First-principles data

At the r2SCAN+rVV10 level, the etch step (*O)SiF3 + HF(g) + MeOH(g) → *OH + CH3OH(g) + SiF4(g) (HF breaking the last Si-O back bond, with MeOH as the proton's relay; once the site has reacted with 2 HF) on α-cristobalite SiO₂(101) surface with 4.9 single silanols/nm² (cell area 1.63 nm²) shows a calculated E_gap (thin slab, incl. surface states, before reaction) of 6.63 eV and a calculated thin-slab band gap including surface states after the reaction step and removal of any gaseous product of 6.47 eV.
According to harmonic transition-state theory on rev-vdW-DF2, the reaction Ti(N(CH3)2)2Cl2* → Ti(N(CH3)2)2Cl* + Cl* on Al-terminated Al3Ti(110) precovered with 7.1 CH3 per nm² (supercell area of 1.4 nm²) (remark: this method missed its lab check on clean surfaces' barriers; an adsorbed state may be short-lived; the layer has a lower arrangement that the search missed; the layer rearranges into a higher form than its reference, and a lower one may exist; the search may have missed a lower arrangement of the layer; the layer is metastable; only an estimate, as no saddle converged; may be too fast, as any rise to the separated fragments isn't counted) has a decadic logarithm of the forward rate coefficient in s⁻¹ at 200 °C of 4.0, a decadic logarithm of the forward rate coefficient in s⁻¹ at 300 °C of 5.4 and a decadic logarithm of the forward rate coefficient in s⁻¹ at 400 °C of 6.3.
At the r2SCAN on HSE06 geometries level, a pair made of Y replacing Zr and C replacing O in hafnium zirconate (space group Pc) (polar orthorhombic phase, Hf and Zr in alternate (001) planes, charge 0, spin 1/2, on the O site with 2 Hf and 1 Zr at a mean 2.11 Å, about C1 symmetry, nucleus: Zr with 7 O at 2.00 to 2.27 Å and 1 C at 2.73 Å, 2.73 Å from the atom with the most spin) (remark: this charge is never the stable one; the isotropic part lacks core polarization; in a test radical the isotropic part was over 25% off the all-electron value) shows a ⁹¹Zr anisotropic hyperfine coupling constant b (A∥ = a + 2b) of -0.96 MHz.
According to LAK on r2SCAN geometries, a metal with a share of the trapped electrons at an O vacancy holding one H (charge -1; with two electrons trapped on metals) in amorphous In-Zn-O with In:Zn = 2:1 (remark: such values missed their lab check, which had only other elements; a learned potential made the glass; most sites may ionize in a larger cell; some sites aren't minima in HSE06; some sites include a lasting rearrangement of the glass; most sites are probably less stable than at charge +1) has a site-averaged magnitude of C_Q for ¹¹⁵In coordinated to 4 O (16 sites) of 232 MHz.
According to r2SCAN, Br in an interstitial position in scandium trialuminide (space group Pm-3m) (stablest site, Br sits on Al site and the ousted Al moves off-lattice, Br surrounded by 9 Al and 4 Sc atoms, host Al shifted off lattice sites) has a Br vibrational energy ħω (lowest of three modes, frozen host lattice) of 11 meV, an intermediate ħω of the three localized Br modes in a rigid host lattice of 11 meV and a highest Br vibrational frequency ħω in the rigid-lattice approximation of 15 meV.
According to r2SCAN+rVV10, a 2-atom niobium cluster supported on bare β-Si₃N₄(0001) (most stable configuration found, no reaction with the surface) (remark: this method missed its lab check; an atom lies within the surface; rests on an intact structure that is metastable against reacting with the surface; the surface is metastable, as it has a lower form) has an energy per atom to break the cluster up completely into isolated adatoms on the surface of -0.35 eV and a ΔE for detaching one adatom to infinite separation on the surface of -0.69 eV.
At the RPBE//rev-vdW-DF2 level, Al(CH₃)₃ on acac-precovered Rh(211) (1.7 acac/nm²) (1.78 nm² cell, acac: acetylacetonate) (remark: the same calculation in rev-vdW-DF2 missed its lab check on clean surfaces; an adsorbed state may be short-lived; it may split as it lands) shows a binding energy to the surface (negative if bound) of -0.94 eV.
At the rev-vdW-DF2 level, O₂ on acac-precovered Ir(211) (1.6 acac/nm²) (1.82 nm² cell, acac: acetylacetonate) (remark: an adsorbed state may be short-lived; only a state on top of the layer, and a chemisorbed one may have been missed; the layer has a lower arrangement that the search missed; the search may have missed a lower arrangement of the layer) shows an intra-adsorbate O–O bond length of 1.24 Å.
According to r2SCAN on HSE06 geometries, Hf on Al's site next to Si on Al's site in θ-Al2O3 (space group C2/m) (charge +1, spin 1/2, on the Al site with 4 O at a mean 1.77 Å and the Al site with 6 O at a mean 1.93 Å, about Cs symmetry) (remark: this charge is never the stable one) has a summed spin population Σρ(Al) of 0.21 electrons, a summed spin population Σρ(Hf) of 0.42 electrons, a summed spin population Σρ(O) of 0.37 electrons and a summed spin population Σρ(Si) of 0.00 electrons.
At the PBEsol on HSE06 geometries level, a pair made of Ti replacing Mg and B replacing Mg in rock-salt magnesium monoxide (charge +2, spin 1/2, about C1 symmetry, nucleus: Ti with 6 O at 1.97 to 2.15 Å, part of the defect and with the most spin) shows a Voronoi spin population of the atom of 0.854 electrons.
At the r2SCAN level, Si on Al's site next to Y on Al's site in wurtzite AlN (space group P63mc) (in its lowest form at each charge) (remark: not checked against measurements) shows an ε(+1/0) − Ev of 4.58 eV, a pressure dependence of the (+1/0) level above EV, d(ET − EV)/dP of 10 meV/GPa and a pressure derivative of the (+1/0) level depth below the conduction-band minimum of 32 meV/GPa.
According to r2SCAN, the recoil ejection of C from the surface of H-saturated 4H-SiC(0001) in which each topmost Si carries one H (0.98 nm² cell at 0 K, C with 4 C-Si bonds to the surface lying 2.10 Å below the highest atom, kick at 50° from the outward normal and a random open azimuth) has an average C-Si bond length to the surface before the kick of 1.88 Å.
According to ωB97M-V/C-PCM//B3LYP-D4, cleavage of the Hf–O bond of Hf(OSiH₃)₂(OH)–OSiH₃, a molecular model of hafnium silicate, by HF together with H₃O⁺ in water (with 3 extra waters treated explicitly, 1 mol L⁻¹ preassembled etchant, metal first coordinates the incoming group) (remark: this method missed its lab check; the metal has fewer neighbors than in many solids, so may react far more easily than its film; the metal may hold too few waters; ωB97M-V's barriers on metals are below measured ones; forms with a further bridge, which can be much lower, were left out) has a free energy of activation ΔG_act (25 °C, max. rise from reactants or any prior minimum, even off-path) of 29.9 kJ/mol and a log10 of the per-bond transition state theory rate in s⁻¹ at 25 °C with 1 M preformed etchant complex of 7.5.
At the r2SCAN level, an O atom (bonded to 3 In; 3.02 Å from the defect) at interstitial H (charge -1; as a hydroxyl; nearest metals In at 2.7 Å, In at 2.8 Å, In at 2.9 Å, In at 3.2 Å and In at 3.7 Å) in amorphous In₂O₃ (a-In₂O₃) (remark: not checked against measurements; a learned potential made the glass; metals trap two of the electrons, and in HSE06 such forms are almost never as stable as charge +1; without the cell's charged background, about 0.2 eV higher per unit of positive charge; with the core hole its sign may differ) shows an initial-state ΔBE(O 1s) vs. the O mean in the defect-free film of -0.55 eV and a defect-induced initial-state shift in the O 1s binding energy of the same atom of -0.17 eV.
At the RPBE + defect scattering theory level, a pair made of the Zr vacancy and O in an interstitial position in zirconium trialuminide (space group Pm-3m) (remark: not checked against measurements) shows a dρ_0/dc (c → 0) of 17.8 μΩ cm per at.%.
At the PBEsol on rescaled r2SCAN geometries level, a free-standing 1.53 nm thick (111) film of Al2Sc (space group Fd-3m) (13 atomic layers, both faces Al-terminated and cut 1.64 Å above the next Sc layer, 300 K, current along [1-21]) (remark: not checked against measurements) shows a ballistic conductance per unit width G/W of 7.90 G₀/nm, a ballistic conductance per unit cross-sectional area of 0.402 ×10¹⁵ S/m², a ratio of ballistic conductance per cross-sectional area to that of the bulk of 0.735 and a conductivity relative to bulk at the same constant relaxation time of 0.639.